LaRu2P2 (space group I4/mmm), Cu_Ru center, 1/10 substitution; PBEsol; ΔE_sub: 1.5 eV
TiPd2Te4Se2 (space group P3m1), Cl_Te center (site 1 of 4), 1/16 substitution; MACE-MPA-0 (machine-learned potential) (remark: doubtful: it includes the strain energy of another functional's geometry); ΔE_sub: -1.2 eV